Computed values

zinc gallium aluminum selenide (ZnGaAlSe4) (I-4) by LDA -> B0 48 GPa